Computed values

Within r²SCAN, YIn(PO4)2 [I-4m2] is found to have a 3p orbital population per P atom (occupied states) of 1.0, a VBM-referenced center of mass of the occupied P 3p partial DOS of -4.97 eV, a 2p orbital population per O atom (occupied states) of 5.0 and a VBM-referenced center of mass of the occupied O 2p partial DOS of -2.62 eV. Within r²SCAN, BiGeSbO6 [P-31c] is found to have a 4p orbital population per Ge atom (occupied states) of 0.9, a VBM-referenced center of mass of the occupied Ge 4p partial DOS of -5.07 eV, a 5s orbital population per Sb atom (occupied states) of 0.7, a VBM-referenced center of mass of the occupied Sb 5s partial DOS of -8.59 eV, a 5p orbital population per Sb atom (occupied states) of 1.1 and a VBM-referenced center of mass of the occupied Sb 5p partial DOS of -5.17 eV. Within r²SCAN, La4Rh3Cu [Pmm2] is found to have a 5d orbital population per La atom (occupied states) of 2.1, a DOS-weighted average of E − E_F over occupied La 5d states of -2.18 eV, a 4f orbital population per La atom (occupied states) of 0.2, a DOS-weighted average of E − E_F over occupied La 4f states of -1.87 eV, a 4d orbital population per Rh atom (occupied states) of 8.4 and a DOS-weighted average of E − E_F over occupied Rh 4d states of -2.27 eV. La4ZnGaO [Cmcm] was studied in r²SCAN, where its 4s orbital population per Ga atom (occupied states) equals 1.2, its DOS-weighted average of E − E_F over occupied Ga 4s states equals -6.00 eV, its 4p orbital population per Ga atom (occupied states) equals 2.2, its DOS-weighted average of E − E_F over occupied Ga 4p states equals -1.44 eV, its 2p orbital population per O atom (occupied states) equals 4.7 and its DOS-weighted average of E − E_F over occupied O 2p states equals -5.39 eV. K2LiBS3 [C2] was studied in r²SCAN, where its 3p orbital population per K atom (occupied states) equals 6.0, its VBM-referenced center of mass of the occupied K 3p partial DOS equals -13.21 eV, its 2p orbital population per B atom (occupied states) equals 2.3, its 3p orbital population per S atom (occupied states) equals 4.9 and its VBM-referenced center of mass of the occupied S 3p partial DOS equals -1.77 eV. Within r²SCAN, Zn4P6N12S [I-43m] is found to have a 3d orbital population per Zn atom (occupied states) of 10, a VBM-referenced center of mass of the occupied Zn 3d partial DOS of -5.04 eV, a 3p orbital population per P atom (occupied states) of 1.4, a VBM-referenced center of mass of the occupied P 3p partial DOS of -6.69 eV, a 2p orbital population per N atom (occupied states) of 4.5 and a VBM-referenced center of mass of the occupied N 2p partial DOS of -3.56 eV. EuDyCuS3 [Pnma] was studied in r²SCAN, where its 3p orbital population per S atom (occupied states) equals 4.7 and its VBM-referenced center of mass of the occupied S 3p partial DOS equals -4.29 eV. La4GaC [Cmc21] was studied in r²SCAN, where its 4p orbital population per Ga atom (occupied states) equals 2.2, its DOS-weighted average of E − E_F over occupied Ga 4p states equals -1.31 eV, its 2p orbital population per C atom (occupied states) equals 3.0 and its DOS-weighted average of E − E_F over occupied C 2p states equals -2.17 eV. BaCuCrF7 [Cc] was studied in r2SCAN+U, where its 5p orbital population per Ba atom (occupied states) equals 6.0, its VBM-referenced center of mass of the occupied Ba 5p partial DOS equals -10.00 eV, its 3d orbital population per Cu atom (occupied states) equals 9.1, its VBM-referenced center of mass of the occupied Cu 3d partial DOS equals -3.02 eV, its 3d orbital population per Cr atom (occupied states) equals 3.9 and its VBM-referenced center of mass of the occupied Cr 3d partial DOS equals -2.07 eV. Within r2SCAN+rVV10, Y2AgSb4 [P-4m2] is found to have a 5p orbital population per Sb atom (occupied states) of 3.6 and a DOS-weighted average of E − E_F over occupied Sb 5p states of -2.63 eV. Within r²SCAN, PrMg2Ni9 [R-3m] is found to have a 5d orbital population per Pr atom (occupied states) of 2.7, a DOS-weighted average of E − E_F over occupied Pr 5d states of -2.95 eV, a 3d orbital population per Ni atom (occupied states) of 8.9 and a DOS-weighted average of E − E_F over occupied Ni 3d states of -1.90 eV. Within r²SCAN, ZrPd4Zn2In [P4/mmm] is found to have a 5s orbital population per In atom (occupied states) of 1.2, a DOS-weighted average of E − E_F over occupied In 5s states of -6.79 eV, a 5p orbital population per In atom (occupied states) of 2.6 and a DOS-weighted average of E − E_F over occupied In 5p states of -3.70 eV.